Calculated properties

Zn/1H-NbS2 monolayer with one upper-face S monovacancy (one Zn atom, no substrate), landing site when arriving from above / rev-vdW-DF2 (remark: the same calculation in r2SCAN+rVV10 missed its lab check) / h above the central plane of the sheet: 1.93 Å
Re adatom on free-standing 1L 1H-MoS2 with a V_Mo + 3V_S defect complex of adjacent sites, cut from the upper face, landing site when arriving from above / r2SCAN+rVV10 (remark: this method missed its lab check) / h above the central plane of the sheet: -0.11 Å
Ni single atom + 21.8° 5/7 tilt GB (B-B bonds) in free-standing h-BN monolayer, landing site when arriving from above / r2SCAN+rVV10 (remark: this method missed its lab check) / h above the central plane of the sheet: 1.94 Å
one Ga atom on free-standing monolayer 1T-PtSe2 with one Se vacancy in the upper face, where it lands from above / r2SCAN+rVV10 (remark: this method missed its lab check) / h above the central plane of the sheet: 0.93 Å
Al adatom on free-standing 1L 1H-WS2 with a V_W + 3V_S defect complex of adjacent sites, cut from the upper face, adsorption geometry, approach from the underside / r2SCAN+rVV10 (remark: this method missed its lab check) / h above the central plane of the sheet: -2.14 Å
single Ni atom on unsupported 1H-phase TaS2 monolayer with one substitutional O at an upper-face S site, landing site when arriving from above / rev-vdW-DF2 (remark: the same calculation in r2SCAN+rVV10 missed its lab check) / h above the central plane of the sheet: 1.80 Å
one W atom on free-standing monolayer h-BN with a Stone-Wales defect, where it lands from above / r2SCAN+rVV10 (remark: this method missed its lab check; the atom heals the defect) / h above the central plane of the sheet: 1.70 Å
one Ne atom on free-standing monolayer 1H-MoS2 with one S vacancy in the upper face, in its physisorption well on the upper side / r2SCAN+rVV10 / height above the sheet's mid-plane: 3.63 Å / in-plane distance from the defect centre: 0.07 Å / q_Bader(Ne): -0.02 e / distance from the guest Ne to the nearest Mo atom in the sheet: 4.02 Å / distance from the guest Ne to the nearest S atom in the sheet: 3.63 Å / largest sheet-atom displacement: 0.01 Å